First-principles data

gas-phase dissociative ionization e⁻ + ZnMe(OtBu) → ZnMe + OtBu⁺ (rearranged) + 2 e⁻
functional: ωB97M-V//ωB97X-D3(BJ)
remark: not checked against measurements
0 K thermochemical threshold energy: 9.66 eV

gas-phase CO⁺ formation via e⁻ + Mn(CO)$_{2}$ → Mn(CO) + CO⁺ + 2e⁻
functional: ωB97M-V//ωB97X-D3(BJ)
remark: not checked against measurements; a ligand is only loosely held, with no true bond
0 K thermochemical threshold energy: 14.23 eV

gas-phase ion-pair formation e⁻ + OsMe3 → OsMe2⁺ + CH3⁻ + e⁻
functional: ωB97M-V//ωB97X-D3(BJ)
remark: not checked against measurements
0 K thermochemical threshold energy: 10.04 eV

the gas-phase ion-pair formation e⁻ + CH2Br → CH2⁺ + Br⁻ + e⁻
functional: ωB97M-V//ωB97X-D3(BJ)
remark: not checked against measurements
0 K thermochemical threshold energy: 10.40 eV

dissociative electron attachment to gas-phase ReOF$_{3}$ yielding ReOF$_{2}$⁻ + F
functional: CCSD(T)//ωB97X-D3(BJ)
remark: not checked against measurements; a ground state's spin is unsure
0 K thermochemical threshold energy: 2.32 eV

the gas-phase dissociative ionization e⁻ + SiClBr → SiBr + Cl⁺ + 2 e⁻
functional: r²SCAN-D4//ωB97X-D3(BJ)
remark: not checked against measurements
0 K thermochemical threshold energy: 17.40 eV

gas-phase dissociative ionization e⁻ + Hnacnac → CH3NC(CH3)CHCCH3⁺ (rearranged) + NHMe + 2 e⁻, parent molecule: N,N'-dimethyl-2,4-pentanediimine (enamine)
functional: r²SCAN-D4//ωB97X-D3(BJ)
0 K thermochemical threshold energy: 9.35 eV

the gas-phase dissociative electron attachment e⁻ + SbCl2(NCO) → SbCl2⁻ + NCO
functional: CCSD(T)//ωB97X-D3(BJ)
remark: not checked against measurements; a ground state's spin is unsure
0 K thermochemical threshold energy: 1.52 eV

gas-phase DEA pathway of Rh(CO)(NH$_{3}$) with Rh(NH$_{3}$)⁻ as the ionic fragment and CO as the neutral fragment
functional: CCSD(T)//ωB97X-D3(BJ)
remark: not checked against measurements
0 K thermochemical threshold energy: 2.38 eV

process MnOBr$_{2}$(g) + e⁻ → MnOBr(g) + Br⁺(g) + 2e⁻
functional: B2GP-PLYP-D3(BJ)//ωB97X-D3(BJ)
remark: not checked against measurements; spin-contaminated
0 K thermochemical threshold energy: 13.43 eV

gas-phase DEA channel AlCl2(NH3) + e⁻ → AlCl(NH3)⁻ (as loosely bound fragments) + Cl
functional: B2GP-PLYP-D3(BJ)//ωB97X-D3(BJ)
remark: not checked against measurements
0 K thermochemical threshold energy: 3.87 eV

gas-phase negative ion formation via e⁻ + CH$_{2}$SH → H$_{2}$CS + H⁻, parent molecule: sulfanylmethyl radical
functional: ωB97M-V//ωB97X-D3(BJ)
remark: not checked against measurements
0 K thermochemical threshold energy: 1.12 eV

gas-phase dissociative ionization e⁻ + InF3(SMe2) → InF2(SMe2)⁺ + F + 2 e⁻
functional: PBE0-D3(BJ)//ωB97X-D3(BJ)
remark: not checked against measurements
0 K thermochemical threshold energy: 11.77 eV

electron-attachment-induced dissociation of Ge$_{2}$H$_{6}$ gas into the GeH$_{3}$⁻ anion and neutral GeH$_{3}$
functional: CCSD(T)//ωB97X-D3(BJ)
remark: not checked against measurements
0 K thermochemical threshold energy: 1.37 eV

gas-phase ion-pair formation e⁻ + MoEtCl → MoCl⁻ + C2H5⁺ + e⁻
functional: B2GP-PLYP-D3(BJ)//ωB97X-D3(BJ)
remark: not checked against measurements; a ground state's spin is unsure
0 K thermochemical threshold energy: 9.54 eV

gas-phase dissociative electron attachment e⁻ + Rh(allyl)(CO)3 → Rh(CO)3 + allyl⁻
functional: B2GP-PLYP-D3(BJ)//ωB97X-D3(BJ)
remark: not checked against measurements
0 K thermochemical threshold energy: 2.18 eV

gas-phase OH⁺ formation via e⁻ + Ga(OH)$_{3}$ → Ga(OH)$_{2}$ + OH⁺ + 2e⁻
functional: CCSD(T)//ωB97X-D3(BJ)
remark: not checked against measurements
0 K thermochemical threshold energy: 17.38 eV

gas-phase dissociative ionization e⁻ + PH2Ph → PHPh + H⁺ + 2 e⁻
functional: CCSD(T)//ωB97X-D3(BJ)
remark: not checked against measurements
0 K thermochemical threshold energy: 16.85 eV

gas-phase dissociative electron attachment e⁻ + SbH2(tBu) → SbH(tBu)⁻ + H
functional: r²SCAN-D4//ωB97X-D3(BJ)
remark: not checked against measurements
0 K thermochemical threshold energy: 1.58 eV

the gas-phase dissociative ionization e⁻ + CrCl4 → CrCl3 + Cl⁺ + 2 e⁻
functional: PBE0-D3(BJ)//ωB97X-D3(BJ)
remark: not checked against measurements
0 K thermochemical threshold energy: 15.38 eV

the gas-phase dissociative electron attachment e⁻ + MoCl5(OH) → MoCl5 + OH⁻
functional: PBE0-D3(BJ)//ωB97X-D3(BJ)
remark: not checked against measurements
0 K thermochemical threshold energy: 0.28 eV

gas-phase dissociative electron attachment e⁻ + SnMe3(OPh) → SnMe3⁻ + OPh
functional: PBE0-D3(BJ)//ωB97X-D3(BJ)
remark: not checked against measurements
0 K thermochemical threshold energy: 1.34 eV

gas-phase dissociative ionization e⁻ + n-Si4H10 → SiH3SiH2SiH2⁺ + SiH3 + 2 e⁻, parent molecule: tetrasilane
functional: B2GP-PLYP-D3(BJ)//ωB97X-D3(BJ)
remark: not checked against measurements
0 K thermochemical threshold energy: 9.98 eV

F⁻ formation from gaseous RhF$_{6}$ by electron-induced ion-pair dissociation, leaving RhF$_{5}$⁺
functional: PBE0-D3(BJ)//ωB97X-D3(BJ)
remark: not checked against measurements
0 K thermochemical threshold energy: 11.30 eV